Formula, Space group, System, Method, Remark, Result
AlEt3 adsorbed on a free monolayer of MoS2, -, "intact molecule, surface coverage 0.72 nm^-2", r2SCAN+rVV10, -, shortest nonbonded distance from adsorbate Al to surface S 2.97 Å
gas-phase elimination of the OH⁻ anion from ZrCl2(OH)⁻ to leave ZrCl2, -, -, ωB97M-V//ωB97X-D3(BJ), not checked against measurements, dissociation energy at 0 K 5.00 eV
Al(EtCp)Cl adsorbed on Al/Ni-terminated NiAl(110), -, -, rev-vdW-DF2, -, net Bader charge on the adsorbate 0.16 e; work function change on adsorption (one adsorbate per 0.94 nm²) -0.50 eV; highest harmonic wavenumber of the adsorbate 3133 cm-1
the gas-phase reaction AlMe2(OEt) → AlMe2(OH) + C2H4, -, -, ωB97M(2)//PBE0-D3(BJ), not checked against measurements, activation enthalpy at 298 K (one step) 268.8 kJ/mol
tetragonal MoSi2 (molybdenum disilicide), "I4/mmm, No. 139", "neutral V_Mo center, chemical-potential range limited by precipitation of the pure elements or by vacancies forming spontaneously, without other compounds as competing phases", optB86b-vdW on r2SCAN geometries, not checked against measurements; may not be converged with the cell's size, formation energy (Mo-rich) 3.64 eV; formation energy (Si-rich) 2.27 eV
gaseous RuS2, -, name: ruthenium disulfide, binary-encounter-Bethe (BEB) theory on Hartree-Fock orbitals with an ωB97M-V threshold, not checked against measurements; its ionization threshold is unsure; Hartree-Fock's electronic state may differ from DFT's; a ground state's spin is unsure, peak total electron-impact ionization cross section 11.6 Å²; electron energy at the peak of the ionization cross section 66 eV
wurtzite AlN, P63mc, Re on Al's site, DD-RSH-CAM, -, "distance from the Re atom to its nearest neighbour, N (charge -2) 2.07 Å; displacement of the Re atom from the lattice site (charge -2) 0.37 Å; distance from the Re atom to its nearest neighbour, N (charge -3) 2.06 Å; displacement of the Re atom from the lattice site (charge -3) 0.45 Å"
amorphous In-Ga-Zn oxide (In:Ga:Zn = 1:3:2), -, "O atom (bonded to 1 In and 2 Ga; 3.38 Å from the defect) at interstitial H (charge +1; as a hydroxyl; nearest metals Zn at 2.4 Å, In at 2.5 Å, In at 2.8 Å, Ga at 2.9 Å and Zn at 2.9 Å)", DFT (r2SCAN), such values missed their lab check; a learned potential made the glass, quadrupole coupling C_Q of ¹⁷O -2.87 MHz; field-gradient asymmetry η 0.73
otherwise hydrogen-covered silicon (110) surface, -, "reaction SiH2Cl* + H* → SiH2* + HCl(g) (elimination from an adsorbed fragment; the group's Cl leaves with the other site's H, and its Si atom bonds to that site) at two bonded surface atoms (Si-SiH2Cl and Si-H), 1.25 nm² simulation cell", transition-state theory on r2SCAN+rVV10, not checked against measurements; a lower path may exist, log10 of the rate constant of crossing the barrier in s⁻¹ (400 °C) -7.2; log10 of the rate constant of crossing the barrier in s⁻¹ (600 °C) -2.4; log10 of the rate constant of crossing the barrier in s⁻¹ (800 °C) 0.5; log10 of the rate constant of crossing the barrier in s⁻¹ (1000 °C) 2.6
the gas-phase ion-pair formation e⁻ + SiH(NEt2)2 → SiH(NEt2)⁻ + NEt2⁺ (rearranged) + e⁻, -, -, ωB97M-V//ωB97X-D3(BJ), not checked against measurements, thermochemical threshold energy at 0 K 7.13 eV
"bare WC(0001), ending in W", -, "reaction H2 → H* + H*, 0.88 nm² periodic slab model", RPBE//r2SCAN+rVV10, r2SCAN+rVV10 missed its lab check on barriers, activation barrier (from the adsorbed state) 0.21 eV; transition-state energy (relative to the separated reactants) -0.02 eV
CO on trimethylsilylated α-cristobalite SiO2(101) (2.4 OSiMe3 and 2.4 OH per nm²), -, "intact molecule, surface coverage 0.61 nm^-2", ωB97M-V//r2SCAN+rVV10, not checked against measurements; one of several forms of this termination, adsorption energy (negative if bound) -0.28 eV
amorphous InGaZnO_x (In/Ga/Zn molar ratio 3/2/1), -, "12 Zn atoms, melt-quench model no. 2, without defects", r2SCAN with semicore states, such values missed their lab check; a learned potential made the glass, mean size of the quadrupole coupling C_Q of ⁶⁷Zn (over all) 22.5 MHz; mean size of the quadrupole coupling C_Q of ⁶⁷Zn (over the 8 bonded to 4 O) 23.0 MHz; mean size of the quadrupole coupling C_Q of ⁶⁷Zn (over the 4 bonded to 5 O) 21.4 MHz
Pd2Si, P-62m, -, r2SCAN+SOC + Boltzmann transport, the same calculation in r2SCAN missed its lab check; the phonons aren't converged, phonon-limited resistivity at 373 K (along a) 32.4 μΩ cm; phonon-limited resistivity at 373 K (along c) 23.9 μΩ cm; phonon-limited resistivity at 373 K (averaged over directions) 29.0 μΩ cm
amorphous HfO2 with 6.7 OH per nm², -, "reaction [C4H10O3P]H* + Hf(NEtMe)4 → [C4H10O3P]Hf(NEtMe)3* + HNEtMe (Hf(NEtMe)4 = tetrakis(ethylmethylamido)hafnium) at a full inhibitor layer of butylphosphonic acid (bound by BuPO3H2 + OH* → PC4H10O3* + H2O; 3.3 per nm²), 1.19 nm² cell, gas at 10 Pa", transition-state theory on rev-vdW-DF2//r2SCAN+rVV10, "not checked against measurements; from a constrained structure, not a true saddle; one patch of a glass that a learned potential made; with estimated vibrations", "log10 of the net rate per site in s⁻¹, ignoring competing reactions (150 °C) -6.8; log10 of the net rate per site in s⁻¹, ignoring competing reactions (250 °C) -6.9; log10 of the net rate per site in s⁻¹, ignoring competing reactions (350 °C) -6.9"
MoO2I on O-precovered Mo(110) (10.7 O/nm²), -, periodic surface cell of 1.12 square nanometres, RPBE//rev-vdW-DF2, "the same calculation in rev-vdW-DF2 missed its lab check on clean surfaces; the layer rearranges into a higher form than its reference, and a lower one may exist; the layer has a lower arrangement that the search missed", adsorption energy (negative if bound) -2.10 eV